Simulation summary

Crystal & Symmetry & System & Method & Remark & Result \\
\hline
bare RuAl(110) surface & - & ordered monolayer of the alkyne C8H6 (R-C≡CH → RCC* + ½ H2, R = phenyl), 3.19 molecules/nm², 2 per cell & r2SCAN+rVV10 on rev-vdW-DF2 geometries & not checked against measurements; r2SCAN+rVV10's magnetism here may be an artefact & monolayer formation energy per molecule from the uncoated substrate and the vapor (negative values favorable) -2.71 eV; work function of the unfunctionalized surface 4.82 eV \\
alpha-Al2O3 & R-3c & C on Al's site next to Mg on Al's site, charge +1, spin 1/2, about C1 symmetry, nucleus: O with 4 Al at 1.84 to 1.98 Å, 2.61 Å from the atom with the most spin & HSE06 hybrid DFT & - & smallest-magnitude principal value of the ¹⁷O hyperfine tensor 1.79 MHz; ¹⁷O principal hyperfine coupling constant (middle by magnitude) 1.83 MHz; principal component of A(¹⁷O) with the largest absolute value -10.3 MHz; core-polarisation term of the isotropic ¹⁷O HFCC 2.98 MHz \\
elemental ruthenium & P6_3/mmc, no. 194 & interstitial oxygen atom paired with a substitutional phosphorus atom on the ruthenium site, 96-site supercell, pair distance 1.67 Å, no shared host neighbors, O coordinated to 4 Ru & r2SCAN meta-GGA & - & excess relaxation volume of the pair over the two separated defects combined -3.4 Å³; largest displacement among the host lattice atoms 0.19 Å; Bader charge on O -1.27 e; minimum O-Ru distance 2.10 Å; Bader charge on P 0.55 e; minimum P-Ru distance 2.22 Å \\
tetragonal strontium titanium trioxide & I4/mcm, no. 140 & Nb_Ti–Mg_Ti complex, net charge -1 e & r2SCAN meta-GGA & such values missed their lab check, which had only other elements & Ti 2p ΔBE (initial state, defective minus perfect crystal, 2-atom average at 4.3 Å from the defect center) -0.29 eV; Sr 3d ΔBE (initial state, defective minus perfect crystal, 3-atom average at 4.7 Å from the defect center) 0.03 eV; ΔE_B(Ti 2p) w.r.t. perfect bulk (initial-state approx., 1 atom, 5.8 Å from defect center) -0.27 eV \\
α-cristobalite SiO2(101) slab bearing 4.9 single silanols (≡Si-OH) per square nanometer of surface & - & band of the Si-O stretch of OH bonded to Si (mixed with the bend of OH bonded to Si; motion of the slab's own bonds; one mode per cell) at the reacting site after the step O-MoOCl3* + H2S → O-MoOCl2(SH)* + HCl (earlier: MoOCl4 binds at O-H and loses Cl as HCl), 1.6 nm² surface cell & rev-vdW-DF2 & such values missed their lab check in r2SCAN+rVV10; the product may have lower forms & harm. freq. 920 cm^-1 \\
amorphous In-Ga-Zn-O (In:Ga:Zn = 2:1:2) & - & O atom (bonded to 3 In; 3.25 Å from the defect) at an O vacancy with one H 2.9 Å away (charge -1; as H on metal; the missing O was bonded to 2 Ga and 1 Zn; the metals nearest to the vacant site are In at 2.1 Å, In at 2.1 Å, Zn at 2.2 Å, Zn at 3.3 Å and Ga at 3.4 Å) & LAK on r2SCAN geometries & such values missed their lab check; a learned potential made the glass; it may ionize in a larger cell; metals trap two of the electrons, and in HSE06 such forms are almost never as stable as charge +1; includes a lasting rearrangement of the glass & oxygen-17 quadrupolar coupling C_Q 3.45 MHz \\
amorphous In-Ga-Zn-O (In:Ga:Zn = 3:2:1) & - & O atom (neighbours In at 2.16 Å (which has 5 O), In at 2.17 Å (6 O), In at 2.28 Å (4 O), In at 2.59 Å (5 O); 3.4 Å from the defect) at an O vacancy (charge 0; the missing O was bonded to 2 In and 2 Ga; nearest metals In at 2.1 Å, In at 2.1 Å, Ga at 2.1 Å, Ga at 2.4 Å and In at 3.5 Å) & r2SCAN with a full core hole & such values missed their lab check; a learned potential made the glass & defect-induced shift of the same atom's O K-edge onset -0.71 eV; shift of the intensity-weighted mean energy of the O K-edge absorption vs. the same atom with the defect absent 0.06 eV \\
Si(OSiH3)2(OH)–OH + H2O (aqueous Si–O cleavage assisted by H3PO4, SiO2 cluster model) & - & with 3 extra explicit water molecules and 1 M etchant, via an associative route & ωB97M-V/SMD//B3LYP-D4 & this method missed its lab check; the change with temperature is unreliable & ΔG‡(80 °C, largest rise from reactants or any earlier minimum) 92.4 kJ/mol; log10 of the Eyring rate constant per bond (s⁻¹) at 80 °C and 1 M etchant -0.8; ΔG‡(160 °C, largest rise from reactants or any earlier minimum) 109.5 kJ/mol; log10 of the Eyring rate constant per bond (s⁻¹) at 160 °C and 1 M etchant -0.3 \\
indium zinc oxide (amorphous, 1 In per 3 Zn) & - & In atom (bonded to 6 O and 1 H; to 6 O without the defect; 2.09 Å from the defect) at an O vacancy with one H 4.1 Å away (charge -1; as H on metal; the missing O was bonded to 1 In and 3 Zn; the metals nearest to the vacant site are In at 1.4 Å, Zn at 1.8 Å, Zn at 2.1 Å, Zn at 2.7 Å and Zn at 3.3 Å) & r2SCAN meta-GGA & not checked against measurements; a learned potential made the glass; it may ionize in a larger cell; metals trap two of the electrons, and in HSE06 such forms are almost never as stable as charge +1; without the cell's charged background, about 0.2 eV higher per unit of positive charge; with the core hole its sign may differ & In 1s binding energy shift in the initial-state approximation, relative to the In mean in the pristine film 0.16 eV; initial-state In 1s core-level shift (CLS) from the same atom's binding energy in the pristine structure 0.19 eV \\
indium gallium oxide (amorphous, 1 In per 1 Ga) & - & In atom (neighbours O at 2.13, 2.15, 2.18 and 2.31 Å; H at 1.78 Å; nearest metal Ga at 3.18 Å; 1.78 Å from the defect) at an O vacancy holding one H (charge -1; as H on metal; the missing O was bonded to 2 In and 2 Ga; nearest metals Ga at 2.3 Å, In at 2.3 Å, Ga at 2.5 Å, In at 2.7 Å and Ga at 2.8 Å) & r2SCAN meta-GGA & such values missed their lab check, which had only other elements; a learned potential made the glass; it may ionize in a larger cell; metals trap two of the electrons, and in HSE06 such forms are almost never as stable as charge +1 & ¹¹⁵In quadrupole coupling C_Q (eQV_zz/h) -270 MHz; quadrupolar asymmetry 0.65 \\
splitting of surface-bound NH3 into adsorbed NH2 and one hydrogen adatom on the silicon-terminated (10-12) face of NbSi2 precovered with 5.9 nitrogen atoms per square nanometer & - & supercell area of 1.53 nm² & rev-vdW-DF2 & the layer has a lower arrangement that the search missed; the surface itself rearranges; counts from the reactant's rearranged layer; the top may be too high, as its layer is in a higher form than the reactant's & transition-state N–H bond length for the bond being broken 1.48 Å; magnitude of the imaginary vibrational wavenumber at the saddle point, slab kept rigid 1342 cm^-1; net QTAIM charge on the adsorbate in the transition state -0.54 e; ZPE correction to the forward barrier -0.20 eV \\
gas-phase reaction MoO2(acac)2 + SiH3NHSiH3 → MoO2(N(SiH3)2)(acac) + Hacac & - & second reactant: a molecular model of an imide bridge; surface modeled: silicon nitride; Hacac: acetylacetone (enol), acac: acetylacetonate & PBE0-D3(BJ)//ωB97X-D3(BJ) (ωB97X-V for some structures) & not checked against measurements; the saddle lies below the separated products & activation enthalpy ΔH‡ at 298 K for the singlet pathway from isolated reactants 11.2 kJ/mol \\
HF-mediated Zn–S bond scission in the ZnS model cluster Zn(OH)(H2O)2-SH in water & - & extra explicit waters: 3, etchant: 1 M, path: new group binds to the metal first & ωB97M-V/C-PCM//B3LYP-D4 & this method missed its lab check; includes the metal's uptake of water; the metal may hold too few waters & Gibbs free energy of association of the separated reactants into the reactant complex at 25 °C -41.7 kJ/mol; ΔG of TS1 for Zn-F bond formation at 25 °C with respect to the separate reactants -23.5 kJ/mol; relative free energy of the pre-cleavage intermediate carrying a new non-aqua ligand on the metal (25 °C, sum of isolated reactants set to zero) -49.3 kJ/mol; Gibbs free energy of TS2 (Zn–S bond cleavage) relative to the separated reactants at 25 °C 16.2 kJ/mol; ΔG_PC relative to isolated reactants (T = 25 °C) -4.3 kJ/mol \\
clean Si(111)-2 × 2 bearing adatoms & - & band of the Si-Si stretch of SiH2 bonded to two Si (mixed with the Si-Si stretch of SiH3 bonded to Si; one mode per cell) at the reacting site after the step Si2H6(g) → Si2H5* + H* (at an adatom and the nearest rest atom (bare Si and bare Si)), 1.5 nm² surface cell & rev-vdW-DF2 & not checked against measurements; the product may have lower forms & IR intensity per cell from the dynamic dipole normal to the surface 0.1 km/mol \\
CuI adsorbed on Al-terminated θ-CuAl2(001) precovered with 3.4 CH3CH(CH2)CH3 per nm² & - & 1.46 nm² cell & RPBE//rev-vdW-DF2 & the same calculation in rev-vdW-DF2 missed its lab check on clean surfaces; the surface itself rearranges & adsorption energy (negative values indicate binding) -2.11 eV; E_ads − E_ads(clean surface), positive if weaker 0.44 eV \\
solid Mn(C5H4I)(CO)3 (C5H4I has SMILES Ic1cc[cH-]c1) & - & molecular solid, space group P212121, 4 formula units in the primitive cell & rev-vdW-DF2 & - & average Mn–C bond length 2.009 Å; smallest intermolecular I–O separation 3.17 Å; smallest intermolecular O–H separation 2.46 Å; smallest intermolecular C–H separation 2.90 Å; smallest intermolecular Mn–C separation 4.14 Å \\